Calculated properties

We ran HSE on Rb2PoCl6 (I4/m) and found that its D_calc is 3.248 g/cc, its average nearest-neighbor distance is 2.790 Å, its unit-cell parameter a is 7.455 Å, its unit-cell edge length c is 10.91 Å and its average distance from the Cl site to its first coordination shell is 2.601 Å. We ran r²SCAN on Mg3CaO4 (Cmmm) and found that its D_calc is 3.518 g/cc, its average nearest-neighbor distance is 2.145 Å, its unit-cell parameter a is 6.193 Å, its b lattice parameter is 8.743 Å, its unit-cell edge length c is 3.086 Å and its average distance from the Ca site to its 6 nearest neighbors is 2.269 Å. We ran r²SCAN on In3Al3As2N3Sb (Cm) and found that its D_calc is 5.315 g/cc, its average nearest-neighbor distance is 2.151 Å, its unit-cell parameter a is 12.70 Å, its b lattice parameter is 3.727 Å, its unit-cell edge length c is 10.83 Å and its lattice parameter β (conventional cell) is 115.7 degrees. When A15 SnV₃ (ε_[110] = -1%, uniaxial) is calculated with r²SCAN, the D_calc is 7.511 g/cc, the average nearest-neighbor distance is 2.538 Å, the smallest first-neighbour distance of tin is 2.755 Å, the distance from tin to the furthest atom in its first coordination sphere is 2.760 Å and the strain averaged over the two transverse directions is 0.447 %. When Sn₆S₂Se₃Te (No. 10) is calculated with r²SCAN, the D_calc is 5.841 g/cc, the average nearest-neighbor distance is 2.968 Å, the unit-cell parameter a is 7.335 Å, the b lattice parameter is 4.249 Å, the unit-cell edge length c is 10.41 Å and the lattice parameter β (conventional cell) is 90.31 degrees. When bismuth aluminum telluride (Bi₃AlTe₆) (No. 160) is calculated with r²SCAN+D3(BJ), the D_calc is 7.151 g/cc, the average nearest-neighbor distance is 2.999 Å, the unit-cell parameter a is 4.271 Å, the unit-cell edge length c is 62.59 Å and the average distance from the Te site to its first coordination shell is 3.079 Å. When FeNiF6 (R-3) is calculated with r²SCAN, the D_calc is 4.108 g/cc and the unit-cell edge length c is 13.24 Å. When Rh4As4SeS3 (Cm) is calculated with r²SCAN, the D_calc is 7.131 g/cc, the average nearest-neighbor distance is 2.368 Å, the unit-cell parameter a is 9.566 Å, the b lattice parameter is 7.367 Å, the unit-cell edge length c is 7.531 Å and the lattice parameter β (conventional cell) is 128.9 degrees. We ran GGA-PBEsol on Pb3ZnSeTe3 (Cm) and found that its D_calc is 7.621 g/cc, its average nearest-neighbor distance is 2.763 Å, its unit-cell parameter a is 16.36 Å, its b lattice parameter is 4.422 Å, its unit-cell edge length c is 7.072 Å and its lattice parameter β (conventional cell) is 101.8 degrees. We ran r²SCAN+D3(BJ) on lithium mercury bromide (LiHgBr₃) (No. 12) and found that its D_calc is 5.140 g/cc, its average nearest-neighbor distance is 2.599 Å, its unit-cell parameter a is 13.40 Å, its b lattice parameter is 3.966 Å, its unit-cell edge length c is 10.88 Å and its lattice parameter β (conventional cell) is 91.72 degrees. When ZrSi₄C₂Ge₃ (No. 44) is calculated with r²SCAN, the D_calc is 4.373 g/cc, the average nearest-neighbor distance is 2.061 Å, the unit-cell parameter a is 3.253 Å, the b lattice parameter is 19.10 Å, the unit-cell edge length c is 5.445 Å and the average distance from the Zr site to its 2 nearest neighbors is 2.291 Å. We ran GGA-PBEsol on cesium chloride (CsCl₂) (No. 12) and found that its D_calc is 2.997 g/cc, its average nearest-neighbor distance is 2.754 Å, its unit-cell edge length c is 10.70 Å, its lattice parameter β (conventional cell) is 107.8 degrees and its average distance from the Cl site to its first coordination shell is 2.430 Å. When Ca2Zn (I4/mcm) is calculated with r²SCAN, the D_calc is 2.598 g/cc, the average nearest-neighbor distance is 3.219 Å and the average distance between Zn and its 10 nearest neighbours is 3.242 Å. We ran r²SCAN on AgAsS (No. 62) and found that its D_calc is 5.077 g/cc, its average nearest-neighbor distance is 2.326 Å, its unit-cell parameter a is 12.03 Å, its b lattice parameter is 3.865 Å, its unit-cell edge length c is 6.045 Å and its average distance from the Ag site to its 4 nearest neighbors is 2.559 Å. We ran HSE on Zn₇S₆Te (No. 44) and found that its D_calc is 4.372 g/cc, its average nearest-neighbor distance is 2.369 Å, its unit-cell parameter a is 3.913 Å, its b lattice parameter is 27.41 Å, its unit-cell edge length c is 5.507 Å and its average distance between S and its 4 nearest neighbours is 2.363 Å. We ran r²SCAN on Hg₆S₃Se₂Te (No. 160) and found that its D_calc is 7.643 g/cc, its average nearest-neighbor distance is 2.613 Å, its unit-cell parameter a is 4.324 Å, its unit-cell edge length c is 63.81 Å and its average distance from the Hg site to its 4 nearest neighbors is 2.655 Å. We ran r²SCAN on the Ti-Ir-Rh-Cd compound TiIrRhCd (No. 216) and found that its D_calc is 12.30 g/cc, its average nearest-neighbor distance is 2.713 Å, its unit-cell parameter a is 6.265 Å and its average distance from the Cd site to its 12 nearest neighbors is 2.853 Å. We ran GGA-PBEsol on gold chromium indium oxide (Au₂CrInO₄) (No. 12) (remark: not the ground state) and found that its D_calc is 9.897 g/cc, its average nearest-neighbor distance is 2.049 Å, its unit-cell parameter a is 5.433 Å, its b lattice parameter is 3.146 Å, its unit-cell edge length c is 12.26 Å and its lattice parameter β (conventional cell) is 90.17 degrees. We ran r²SCAN on lanthanum molybdenum nitride (LaMoN₃) (No. 40) and found that its D_calc is 5.651 g/cc, its average nearest-neighbor distance is 1.980 Å, its unit-cell parameter a is 3.956 Å, its b lattice parameter is 14.32 Å, its unit-cell edge length c is 5.746 Å and its average distance from the La site to its 6 nearest neighbors is 2.542 Å. We ran r²SCAN on the Zr-Sc compound ZrSc (No. 57) (superlattice, 2/2 stacking) and found that its D_calc is 4.708 g/cc, its average nearest-neighbor distance is 3.169 Å, its unit-cell parameter a is 6.652 Å, its b lattice parameter is 5.639 Å, its unit-cell edge length c is 5.123 Å and its average distance between Zr and its 12 nearest neighbours is 3.220 Å. When Bi₃SbS₄F₄ (No. 6) is calculated with r²SCAN+D3(BJ), the D_calc is 7.054 g/cc, the average nearest-neighbor distance is 2.472 Å, the unit-cell parameter a is 6.724 Å, the b lattice parameter is 3.887 Å, the unit-cell edge length c is 8.582 Å and the lattice parameter β (conventional cell) is 90.02 degrees. When HfTaTi4 (C2/m) is calculated with r²SCAN, the D_calc is 8.418 g/cc, the average nearest-neighbor distance is 2.716 Å and the average distance between Ta and its 14 nearest neighbours is 3.028 Å. When the Ca-Zn-La compound Ca₂Zn₃La (No. 123) is calculated with r²SCAN, the D_calc is 4.583 g/cc, the average nearest-neighbor distance is 3.179 Å, the unit-cell parameter a is 3.656 Å, the unit-cell edge length c is 11.26 Å and the average distance from the Zn site to its first coordination shell is 3.365 Å. We ran HSE on strontium magnesium bismuth antimonide (Sr₂Mg₄BiSb₃) (No. 38) and found that its D_calc is 4.730 g/cc, its average nearest-neighbor distance is 3.036 Å, its unit-cell parameter a is 6.363 Å, its b lattice parameter is 6.364 Å, its unit-cell edge length c is 14.68 Å and its average distance between Bi and its 4 nearest neighbours is 2.936 Å.